| Compound | System | Method | Remark | Formation energy [eV per atom] |
|---|---|---|---|---|
| MoReSe2S2 | nanosheet | r²SCAN | doubtful: it includes the strain energy of another functional's geometry | -0.56 |